DFT results

Ti3NbS8 in R-3m by r2SCAN+rVV10 -> worst-axis resistivity scaling figure of merit ρ0 × λ 86.0 ×10⁻¹⁶ Ω m²
MgNiIr4Ga2 in P4/mmm by r2SCAN -> shear modulus G 114 GPa, tensile modulus 295 GPa, Poisson's ratio σ 0.29, density 15.1 g/cm³, bulk modulus −V(∂P/∂V) 232 GPa, elastic anisotropy index Aᵁ 0.27
Na2CuZnF6 in P21/c by r2SCAN -> average volume per atom 12 Å³ per atom
ScReGe2 in Pbam by r2SCAN -> ⟨q_Bader⟩(Sc) 1.54 e, ⟨q_Bader⟩(Re) -0.49 e, ⟨q_Bader⟩(Ge) -0.53 e
Pb3Se2Br2 in C2/m by r2SCAN+rVV10 -> average volume per atom 33 Å³ per atom
tetragonal K2TeBr6 by r2SCAN+rVV10 -> hull distance 8 meV atom⁻¹, cohesive energy Ec 2.62 eV atom⁻¹, density 3.85 g/cm³, energy of formation including the spin-orbit interaction -1.139 eV atom⁻¹
Cr3CoIr12 in P4/mmm by r2SCAN -> magnetic polarization J 0.085 T, spin polarization at the Fermi level 30 %
SrCaSn2Cl8 in P-1 by r2SCAN+rVV10 -> enthalpy of formation -2.0 eV atom⁻¹
La6Ru2Ga in C2/m by r2SCAN -> worst-axis resistivity scaling figure of merit ρ0 × λ 21.0 ×10⁻¹⁶ Ω m²
Sc4Rh3Pd in P4/mmm by r2SCAN -> minimum scandium–rhodium bond distance d_min 2.77 Å, minimum scandium–palladium bond distance d_min 2.84 Å
Tl2ThCl6 in P21/c by r2SCAN shifted to the HSE06 gap + spin-orbit coupling -> n (λ = 589 nm, E at 26° to a) 1.93, refractive index at 589 nm for light polarized along b 1.94, n (λ = 589 nm, E at 59° to c) 1.94
Y3CoGa3Sn2 in P-62m by r2SCAN -> normalized volume derivative of the magnetic moment, (V/M)(dM/dV) 4.31, bulk modulus −V(∂P/∂V) 70.6 GPa
Ti3VRu2 in P4/mmm by r2SCAN -> single-crystal elastic constant C11 336 GPa, single-crystal elastic constant C12 84.9 GPa, single-crystal elastic constant C13 107 GPa, single-crystal elastic constant C33 327 GPa, single-crystal elastic constant C44 86.9 GPa, single-crystal elastic constant C66 84.6 GPa
Cm5Tc2O12 in C2/m by HSE06 -> calculated energy band gap 1.2 eV
ScSbSe3 in P21/m by r2SCAN+rVV10 -> single-crystal elastic constant C11 83.6 GPa, single-crystal elastic constant C12 24.4 GPa, single-crystal elastic constant C13 17.6 GPa, single-crystal elastic constant C22 87.7 GPa, single-crystal elastic constant C23 16.3 GPa, single-crystal elastic constant C33 37.6 GPa
CrRh4Ir in Cmmm by r2SCAN -> D(EF) 0.88 per eV per atom